We ran DFT-r2SCAN on CoIr$_{4}$Al$_{5}$ in P4/mmm, no. 123 and found that its net spin moment is 0.00 Bohr magnetons per atom.

We ran DFT-r2SCAN on KMoOF$_{2}$ in P4/mmm, no. 123 and found that its net spin moment is 0.00 Bohr magnetons per atom.

We ran DFT-r2SCAN on MnAu$_{4}$ in P$\bar{3}$m1, no. 164 and found that its net spin moment is 0.00 Bohr magnetons per atom. Measurements on MnAu4 (Ni4Mo type, I4/m) find a saturation moment per atom of 0.83 μB (extrapolated to 0 K).

We ran r2SCAN+rVV10 on YV$_{6}$Sn$_{6}$ in P6/mmm, no. 191 and found that its net spin moment is 0.00 Bohr magnetons per atom.

When Ruddlesden-Popper barium orthoplumbate in I4/mmm, no. 139 is calculated with DFT-HSE06, the net spin moment is 0.00 Bohr magnetons per atom.

When quadruple perovskite LaCu$_{3}$Fe$_{4}$O$_{12}$ is calculated with DFT-r2SCAN, the net spin moment is 0.70 Bohr magnetons per atom.

We ran DFT-PBE on V5ZnB4 in P4/m and found that its net spin moment is 0.00 Bohr magnetons per atom.

When dicesium carbonate in P2$_{1}$/c, no. 14 is calculated with DFT-r2SCAN, the net spin moment is 0.00 Bohr magnetons per atom.

We ran DFT-r2SCAN on Mn$_{3}$Ir$_{8}$Al$_{5}$ in Pm$\bar{3}$m, no. 221 and found that its net spin moment is 0.00 Bohr magnetons per atom.

We ran DFT-r2SCAN on CsCr5Te2S6 in C2/m and found that its net spin moment is 1.07 Bohr magnetons per atom.

We ran r2SCAN+rVV10 on KOH·4H$_{2}$O in P2$_{1}$/c, no. 14 and found that its net spin moment is 0.00 Bohr magnetons per atom.

We ran DFT-r2SCAN on LuScNi$_{2}$P$_{2}$ in Pmn2$_{1}$, no. 31 and found that its net spin moment is 0.00 Bohr magnetons per atom.

We ran r2SCAN+U on Ni$_{9}$O$_{8}$F$_{2}$ in C2/m, no. 12 and found that its net spin moment is 0.11 Bohr magnetons per atom.

We ran DFT-PBE on CsCl-type LiHg in Pm$\bar{3}$m, no. 221 and found that its net spin moment is 0.00 Bohr magnetons per atom.

When K$_{2}$BaMo$_{2}$O$_{8}$ in R$\bar{3}$m, no. 166 is calculated with r2SCAN+rVV10, the net spin moment is 0.00 Bohr magnetons per atom.

When (C4H6ON3)(HSO4) in Cc is calculated with r2SCAN+D4, the net spin moment is 0.00 Bohr magnetons per atom.

When Cr2TaWO8 in Imm2 is calculated with DFT-r2SCAN, the net spin moment is 0.00 Bohr magnetons per atom.

When Ti$_{3}$VS$_{4}$ in P$\bar{3}$m1, no. 164 is calculated with r2SCAN+D4, the net spin moment is 0.00 Bohr magnetons per atom.

When PdPtF8 in C2 is calculated with DFT-r2SCAN, the net spin moment is 0.00 Bohr magnetons per atom.

When NaAuF4 in I4/mcm is calculated with DFT-HSE06, the net spin moment is 0.00 Bohr magnetons per atom.

We ran DFT-r2SCAN on delafossite AgLuO2 in R-3m and found that its net spin moment is 0.00 Bohr magnetons per atom.

We ran DFT-r2SCAN on Mg$_{2}$PdP in F$\bar{4}$3m, no. 216 and found that its net spin moment is 0.00 Bohr magnetons per atom.

When LuRh$_{5}$ in P6/mmm, no. 191 is calculated with DFT-r2SCAN, the net spin moment is 0.00 Bohr magnetons per atom.

We ran r2SCAN+U on Ni$_{2}$FeTaO$_{6}$ in R3, no. 146 and found that its net spin moment is 0.00 Bohr magnetons per atom.